DFT results

crystal; symmetry; system; experimental value; theory; result
MnFeSn4; I422; -; -; PBEsol; "density 8.803 g/cm³; mean NN distance 2.719 Å; unit-cell edge length a 6.467 Å; unit cell dimension c 5.282 Å; mean distance between the tin site and the 15 closest atoms 3.160 Å"
LaNdCrO4; I4mm; -; -; PBEsol; "density 6.858 g/cm³; mean NN distance 2.182 Å; unit-cell edge length a 3.967 Å; unit cell dimension c 12.28 Å; mean distance between the chromium site and the 4 closest atoms 1.983 Å"
rock-salt LaAs; Fm-3m; -; a = 6.14 Å (rock salt); PBEsol; "density 6.225 g/cm³; mean NN distance 3.055 Å; unit-cell edge length a 6.111 Å; mean distance between the arsenic site and the 6 closest atoms 3.055 Å"
YAlN2; P3m1; -; -; PBEsol; "density 4.267 g/cm³; mean NN distance 1.998 Å; unit-cell edge length a 3.442 Å; unit cell dimension c 10.91 Å; mean distance between the yttrium site and the 4 closest atoms 2.192 Å"
yttrium nitride; P63/mmc; wurtzite starting geometry; YN (Fm-3m): density 5.9 g/cm³; PBE; "density 4.952 g/cm³; mean NN distance 2.325 Å; unit-cell edge length a 4.026 Å; unit cell dimension c 4.916 Å; minimum nearest-neighbour distance for Y 2.325 Å"
Heusler Co2MnGa; -; +3% [110] uniaxial strain; -; PBEsol; "density 8.895 g/cm³; mean NN distance 2.430 Å; minimum first-shell distance around Co 2.429 Å; maximum distance from Co to its first-shell neighbors 2.472 Å; mean transverse strain ε_trans -0.814 %"
MnCoPtNi; Pmmm; -; -; PBEsol; "density 12.82 g/cm³; mean NN distance 2.548 Å; unit-cell edge length a 3.594 Å; b 3.614 Å; unit cell dimension c 3.666 Å; mean distance between the manganese site and the 12 closest atoms 2.563 Å"
ordered SrHf0.5Zr0.5O3; P4/mcc; -; -; PBE; "density 6.381 g/cm³; mean NN distance 2.201 Å; unit-cell edge length a 5.799 Å; unit cell dimension c 8.372 Å"
HfGeN2; P4/mmm; -; -; PBEsol; "density 10.04 g/cm³; mean NN distance 2.250 Å; unit-cell edge length a 3.182 Å; unit cell dimension c 4.557 Å; mean distance between the germanium site and the 6 closest atoms 2.260 Å"
NbSi6C7; R3m; -; -; PBE; "density 3.712 g/cm³; mean NN distance 1.914 Å; unit-cell edge length a 3.125 Å; unit cell dimension c 54.81 Å; mean distance between the niobium site and the 4 closest atoms 2.079 Å"
HfTa3Si4; Pm; -; -; PBEsol; "density 11.18 g/cm³; mean NN distance 2.511 Å; unit-cell edge length a 5.020 Å; b 3.790 Å; unit cell dimension c 6.507 Å; lattice angle β of the conventional cell 90.53 deg"
RbMg2AsS; I-4m2; -; -; PBE; "density 2.576 g/cm³; mean NN distance 2.607 Å; unit-cell edge length a 4.657 Å; unit cell dimension c 14.33 Å; mean distance between the magnesium site and the 3 closest atoms 2.540 Å"